DFT (PBE) gives In3Al4As3Sb4 (R3m, no. 160) a heat of formation of -0.21 eV per atom.